DFT results

When the reaction GeCl4 → GeCl3* + Cl* (with one of the surface's OH pulled off it and onto the Ge, so that the unit has no bond to the surface) on amorphous Al2O3 with 7.2 OH per nm² (1.11 nm² cell) is calculated with rev-vdW-DF2//r2SCAN+rVV10 (remark: not checked against measurements; a product has no bond to the surface, and might desorb; one patch of a glass that a learned potential made; the slab has a lower form), the adsorbed-product state energy with respect to the isolated reactants is -0.91 eV.
When the reaction Ru(EtCp)2 → C14H17Ru* + H* (by C-H scission; Ru(EtCp)2 = bis(ethylcyclopentadienyl)ruthenium) at a full inhibitor layer of 1-hexene (bound by BuCHCH2 → C6H11* + ½ H2; 2.7 per nm²) on bare copper(111) (1.48 nm² cell) is calculated with rev-vdW-DF2//r2SCAN+rVV10 (remark: not checked against measurements), the adsorbed-product state energy with respect to the isolated reactants is 0.33 eV.
When the reaction Hf(NMe2)4 → C8H23HfN4* + H* (by C-H scission, on the surface's metal atoms; Hf(NMe2)4 = tetrakis(dimethylamido)hafnium) at a full inhibitor layer of butanethiol (bound by BuSH → C4H9S* + ½ H2; 5.3 per nm²), less one molecule per cell, on W(110) + (2×1)-O(3-fold hollow) at θ = 1/2 (1.70 nm² cell) is calculated with r2SCAN+rVV10 (remark: not checked against measurements; a product has no bond to the surface, and might desorb; the reference layer relaxed to a lower form), the adsorbed-product state energy with respect to the isolated reactants is 0.31 eV.
We ran HSE06-D3(BJ)//r2SCAN+rVV10 on the reaction [C2H5O]* + Ru(tmm)(CO)3 → [C2H5O]Ru(tmm)(CO)2* + CO (Ru(tmm)(CO)3 = tricarbonyl(trimethylenemethane)ruthenium) at a full inhibitor layer of ethanol (bound by EtOH + OH* → C2H5O* + H2O; 3.4 per nm²) on OH-terminated a-MoO<sub>3</sub> (4.1 OH/nm²) as a model for molybdenum native oxide (1.46 nm² cell) (remark: not checked against measurements; a structure isn't fully relaxed; one patch of a glass that a learned potential made) and found that its adsorbed-product state energy with respect to the isolated reactants is 1.17 eV.
When the reaction MoCl5 → MoCl4* + Cl* at a full inhibitor layer of FC6H4NH2 (bound by FC6H4NH2 → C6H5NF* + ½ H2; 2.6 per nm²) on bare molybdenum(110) (1.54 nm² cell) is calculated with rev-vdW-DF2//r2SCAN+rVV10 (remark: not checked against measurements; other bonds change too; the inhibitors move aside, over an unknown barrier), the adsorbed-product state energy with respect to the isolated reactants is -2.46 eV.
When the reaction Ru(EtCp)* + H2 → RuH(EtCp)* + H* (with that H on an atom that held the fragment) on a-SiO<sub>2</sub> at 4.1 OH nm⁻² with surface-bound O-Ru(EtCp)* from the Ru(EtCp)(pyrrolyl) + O-H* ligand-exchange step with pyrrole elimination (1.45 nm² cell) is calculated with HSE06-D3(BJ)//r2SCAN+rVV10 (remark: not checked against measurements; one patch of a glass that a learned potential made; the precursor's own reaction is doubtful; the slab has a lower form), the adsorbed-product state energy with respect to the isolated reactants is 0.40 eV.
We ran HSE06-D3(BJ)//r2SCAN+rVV10 on the reaction [C4H9S]* + ZnEt2 → Et* + [C4H9S]ZnEt (ZnEt2 = diethylzinc) at a full inhibitor layer of butanethiol (bound by BuSH + OH* → C4H9S* + H2O; 3.3 per nm²) on a-HfO<sub>2</sub> with a surface OH coverage of 6.7 per nm² (1.19 nm² cell) (remark: not checked against measurements; one patch of a glass that a learned potential made) and found that its reaction energy from the separated reactants to the separated products is 0.97 eV.
We ran optB88-vdW//r2SCAN+rVV10 on the reaction Ru(EtCp)(dmpd) → C14H19Ru* + H* (by C-H scission; Ru(EtCp)(dmpd) = (2,4-dimethylpentadienyl)(ethylcyclopentadienyl)ruthenium) at a full inhibitor layer of ethanol (bound by EtOH → C2H5O* + ½ H2; 5.7 per nm²) on bare ruthenium(0001) (1.57 nm² cell) (remark: not checked against measurements; the inhibitors move aside, over an unknown barrier) and found that its adsorbed-product state energy with respect to the isolated reactants is 0.69 eV.
We ran rev-vdW-DF2//r2SCAN+rVV10 on the reaction MoCl5 → MoCl4* + Cl* at a full inhibitor layer of aniline (bound by aniline + OH* → C6H6N* + H2O; 3.3 per nm²), less one molecule per cell, on hydroxylated hexagonal La2O3(0001), with 10.0 OH per nm² (1.20 nm² cell) (remark: not checked against measurements; a product has no bond to the surface, and might desorb; a surface atom is drawn up, over an unknown barrier; other bonds change too; the slab has a lower form; the surface has many forms, and lower ones may exist) and found that its adsorbed-product state energy with respect to the isolated reactants is -3.25 eV.
We ran rev-vdW-DF2//r2SCAN+rVV10 on the reaction Mn(EtCp)2 → C14H17Mn* + H* (by C-H scission, on the surface's metal atoms; Mn(EtCp)2 = bis(ethylcyclopentadienyl)manganese) on bare TiN(100) (1.16 nm² cell) (remark: not checked against measurements; the gas's spin state is unsure; the product is barely a minimum) and found that its adsorbed-product state energy with respect to the isolated reactants is -2.04 eV.
We ran optB88-vdW//r2SCAN+rVV10 on the reaction MoO2Cl2 → MoO2Cl* + Cl* at a full inhibitor layer of 3-hexyne (bound by hexyne + H* → C6H11*; 2.8 per nm²) on (0001) surface of wurtzite CoO bearing 5.7 bridging OH groups per square nanometre, representing cobalt native oxide (1.40 nm² cell) (remark: not checked against measurements; other bonds change too; this method nearly closes the oxide's gap) and found that its adsorbed-product state energy with respect to the isolated reactants is -1.16 eV.
When the reaction O-H* + Mo(PhEt)2 → O-Mo(PhEt)(PhEt·H)* (Mo(PhEt)2 = bis(ethylbenzene)molybdenum) on β-Si<sub>3</sub>N<sub>4</sub>(0001) with surface group densities of 6.0 nm⁻² (OH) and 6.0 nm⁻² (NH) (1.50 nm² cell) is calculated with r2SCAN+rVV10 (remark: not checked against measurements; the slab has a lower form), the adsorbed-product state energy with respect to the isolated reactants is -0.37 eV.
We ran r2SCAN+rVV10 on the reaction Hf(OiPr)4 → HfC12H28O4(H)* (in which the surface's Si-H bond parts, with what it took from the surface in brackets; Hf(OiPr)4 = tetraisopropoxohafnium) on H-passivated Si(100)-2×1 with each dimer atom bonded to one H (2.36 nm² cell) (remark: not checked against measurements; other bonds change too) and found that its adsorbed-product state energy with respect to the isolated reactants is -0.44 eV.
When the reaction MoO2Cl2 → MoO2Cl* + Cl* at a full inhibitor layer of (dimethylamino)trimethylsilane (bound by SiMe3(NMe2) → SiC4H12N* + CH3*; 1.1 per nm²) on pristine W-terminated WC(0001) surface (0.88 nm² cell) is calculated with optB88-vdW//r2SCAN+rVV10 (remark: not checked against measurements), the adsorbed-product state energy with respect to the isolated reactants is -4.40 eV.
We ran rev-vdW-DF2//r2SCAN+rVV10 on the reaction O-H* + TiCl4 → O-TiCl3* + HCl at a full inhibitor layer of acetylacetone (enol) (bound by Hacac + OH* → C5H7O2* + H2O; 2.0 per nm²) on amorphous TiO2 with 4.1 OH per nm² (1.46 nm² cell) (remark: not checked against measurements; one patch of a glass that a learned potential made) and found that its reaction energy from the separated reactants to the separated products is -0.15 eV.